DFT results

According to GGA-PBE, Fe3La4MnSi4 (#121) (remark: doubtful: it includes the strain energy of another functional's geometry) has a formation energy referenced to the P4/nmm phases of LaFeSi and LaMnSi of 7.756 meV/atom.